DFT results

[LAK on r2SCAN geometries] amorphous InGaZnO4 generated with a cooling rate of 3 K/ps, O atom (bonded to 3 In and 1 Zn; 2.89 Å from the defect) at interstitial H (charge -1; as H on metal; nearest metals Zn at 1.8 Å, In at 2.0 Å, In at 2.4 Å, Ga at 2.7 Å and Ga at 2.7 Å) (remark: such values missed their lab check; a learned potential made the glass; usually not the lowest form at this charge): quadrupole coupling C_Q of ¹⁷O = -2.15 MHz